Crystal  Space group  Method  Result
RhRb4O4  I4/m, no. 87  r²SCAN + spin-orbit coupling  magnetic anisotropy energy density 0.93 MJ/m³; magnetic anisotropy energy (MAE) 1.1 meV per magnetic atom
PtIrFe2  Cmmm, no. 65  r²SCAN + spin-orbit coupling  magnetic anisotropy energy density 0.42 MJ/m³; magnetic anisotropy energy (MAE) 0.072 meV per magnetic atom
Co3La2  P-3m1, no. 164  r²SCAN + spin-orbit coupling  magnetic anisotropy energy density 0.13 MJ/m³; magnetic anisotropy energy (MAE) 0.032 meV per magnetic atom; magnetocrystalline anisotropy field μ₀H_A 0.51 T; κ (magnetic hardness) 0.63; theoretical limit of the magnetic energy product (BH)_max 84 kJ/m³; μ₀M_spin 0.65 T
Fe6NbP4  P-6m2, no. 187  r²SCAN + spin-orbit coupling  magnetic anisotropy energy density 0.12 MJ/m³; magnetic anisotropy energy (MAE) 0.016 meV per magnetic atom
FeYBa2O6  Fm-3m, no. 225  r²SCAN + spin-orbit coupling  magnetic anisotropy energy density 0.0080 MJ/m³; magnetic anisotropy energy (MAE) 0.0069 meV per magnetic atom
VNi3Se2S2  Cmm2, no. 35  r²SCAN + spin-orbit coupling  magnetic anisotropy energy density 0.12 MJ/m³; magnetic anisotropy energy (MAE) 0.037 meV per magnetic atom; magnetocrystalline anisotropy field μ₀H_A 1.3 T; κ (magnetic hardness) 1.70; theoretical limit of the magnetic energy product (BH)_max 10 kJ/m³
SnIn2Ni9  P4/mmm, no. 123  r²SCAN + spin-orbit coupling  magnetic anisotropy energy density -0.075 MJ/m³; magnetic anisotropy energy (MAE) -0.0088 meV per magnetic atom
ZnIr5Fe4  P4/mmm, no. 123  r²SCAN + spin-orbit coupling  magnetic anisotropy energy density -1.52 MJ/m³; magnetic anisotropy energy (MAE) -0.32 meV per magnetic atom
BaFe2(P2O7)2  P-1  r²SCAN + spin-orbit coupling  magnetic anisotropy energy density 0.017 MJ/m³; magnetic anisotropy energy (MAE) 0.015 meV per magnetic atom
In2Ir2CoFeTi2  P-4m2, no. 115  r²SCAN + spin-orbit coupling  magnetic anisotropy energy density 0.12 MJ/m³; magnetic anisotropy energy (MAE) 0.045 meV per magnetic atom
Ni8Fe2Si  C2/m, no. 12  r²SCAN + spin-orbit coupling  magnetic anisotropy energy density 0.20 MJ/m³; magnetic anisotropy energy (MAE) 0.019 meV per magnetic atom; magnetocrystalline anisotropy field μ₀H_A 0.51 T; κ (magnetic hardness) 0.50; theoretical limit of the magnetic energy product (BH)_max 201 kJ/m³
MnCoIrGa  F-43m  r²SCAN + spin-orbit coupling  magnetic anisotropy energy density -0.094 MJ/m³; magnetic anisotropy energy (MAE) -0.015 meV per magnetic atom
MnZn2Ge  P4/mmm  r²SCAN + spin-orbit coupling  magnetic anisotropy energy density 0.18 MJ/m³; magnetic anisotropy energy (MAE) 0.067 meV per magnetic atom
SnNb3Ti4  P4/mmm, no. 123  r²SCAN + spin-orbit coupling  magnetic anisotropy energy density -0.30 MJ/m³; magnetic anisotropy energy (MAE) -0.066 meV per magnetic atom
Cu2PtIr  R-3m, no. 166  r²SCAN + spin-orbit coupling  magnetic anisotropy energy density -6.30 MJ/m³; magnetic anisotropy energy (MAE) -2.1 meV per magnetic atom
InFeNb2  P4/mmm, no. 123  r²SCAN + spin-orbit coupling  magnetic anisotropy energy density 0.20 MJ/m³; magnetic anisotropy energy (MAE) 0.083 meV per magnetic atom